- clean ZnO(10-10) surface (wurtzite, B4), reaction MoO2Cl2 → MoO2Cl* + Cl* (dissociative adsorption), 1.34 nm² supercell: r2SCAN+rVV10 TS distance between the Mo and O atoms that become bonded 2.71 Å, TS distance between the Cl and Zn atoms that become bonded 2.43 Å, R(Mo-Cl) in the transition-state geometry, bond broken 2.52 Å, lower limit of the transition-state imaginary frequency 49 cm^-1
- amorphous TiO<sub>2</sub> surface bearing 4.1 OH groups per nm², reaction Mo(MeCp)(CO)2(NO) → Mo(MeCp)(CO)(NO)* + CO (Mo(MeCp)(CO)2(NO) = dicarbonyl(methylcyclopentadienyl)(nitrosyl)molybdenum), surface cell area 1.46 nm²: r2SCAN+rVV10 (remark: one patch of a glass that a learned potential made) Mo–O separation at the saddle point for the bond that forms 2.09 Å, Mo–C separation at the saddle point for the bond that breaks 2.75 Å, lower limit of the transition-state imaginary frequency 137 cm^-1
- amorphous Al2O3 with 7.2 F per nm², reaction MoF6 → MoF5* + F*, 1.11 nm² cell: r2SCAN+rVV10 (remark: one patch of a glass that a learned potential made; the slab has a lower form) Mo–O separation at the saddle point for the bond that forms 1.82 Å, F–Al separation at the saddle point for the bond that forms 1.68 Å, Mo–F separation at the saddle point for the bond that breaks 2.74 Å, lower limit of the transition-state imaginary frequency 76 cm^-1, zero-point energy correction to the transition-state energy relative to the separated reactants 0.02 eV
- Ru(0001) (clean surface), reaction MoOF4 → MoF4* + O*, surface cell area 1.01 nm²: r2SCAN+rVV10 (remark: a structure isn't fully relaxed; an unconfirmed saddle) Mo–O separation at the saddle point for the bond that breaks 2.13 Å, lower limit of the transition-state imaginary frequency 42 cm^-1
- α-cristobalite SiO<sub>2</sub>(101) with single silanols (one OH per surface Si) at 4.9 per nm², reaction O-MoCl3(OH)* + H2O → O-MoCl2(OH)2* + HCl (co-reactant's ligand exchange; following O-H* + MoCl5 → O-MoCl4* + HCl and then O-MoCl4* + H2O → O-MoCl3(OH)* + HCl; the grafted Mo is bonded to one O of the surface), 1.63 nm² supercell: r2SCAN+rVV10 TS distance between the Mo and O atoms that become bonded 1.93 Å, TS distance between the H and O atoms that become bonded 0.99 Å, TS distance between the H and Cl atoms that become bonded 1.42 Å, R(O-H) in the transition-state geometry, shorter of the two bonds broken 1.40 Å, TS bond length of the longer of the two O–H bonds that are cleaved 1.77 Å, R(Mo-Cl) in the transition-state geometry, bond broken 3.08 Å
- wurtzite CoO(0001) with 5.7 bridging OH per nm² (a model of native cobalt oxide), reaction MoO2Cl2 → MoO2Cl* + Cl*, surface cell area 1.40 nm²: r2SCAN+rVV10 (remark: other bonds change too) Mo–O separation at the saddle point for the bond that forms 1.77 Å, Cl–Co separation at the saddle point for the bond that forms 2.35 Å, Mo–Cl separation at the saddle point for the bond that breaks 3.20 Å, lower limit of the transition-state imaginary frequency 89 cm^-1, zero-point energy correction to the transition-state energy relative to the separated reactants 0.03 eV
- Mo(110) with 0.9 O/nm² on the terrace, etch step *MoO + *O → MoO2(g) (the Mo is an adatom, and takes O from the terrace), 1.12 nm² supercell: r2SCAN+rVV10 (remark: other bonds change too) molybdenum-oxygen distance in the transition-state geometry, for the bond that forms 2.71 Å, Mo–O distance at the saddle point, shorter of two bonds broken by the reaction 2.03 Å, r‡(Mo-O), longer of two cleaved bonds 2.17 Å, lower limit of the imaginary vibrational frequency at the transition state 116 cm^-1
- bare C54-phase TiSi<sub>2</sub>(001), reaction MoO2Cl2 → MoOCl* + O* + Cl* (in which further bonds part too), surface cell area 1.57 nm²: r2SCAN+rVV10 (remark: other bonds change too; the slab has a lower form) Mo–O separation at the saddle point for the bond that breaks 2.81 Å, lower limit of the transition-state imaginary frequency 102 cm^-1, zero-point energy correction to the transition-state energy relative to the separated reactants 0.02 eV
- Ta(110) (clean surface), reaction MoOCl4 → MoCl4* + O*, surface cell area 1.23 nm²: r2SCAN+rVV10 Mo–O separation at the saddle point for the bond that breaks 2.86 Å, lower limit of the transition-state imaginary frequency 174 cm^-1
- clean tungsten (110) surface, reaction MoO2Cl2 → MoOCl2* + O* (dissociative adsorption), 1.13 nm² supercell: r2SCAN+rVV10 (remark: a structure isn't fully relaxed; the saddle covers only a later part of the step) R(Mo-O) in the transition-state geometry, bond broken 2.93 Å, lower limit of the transition-state imaginary frequency 38 cm^-1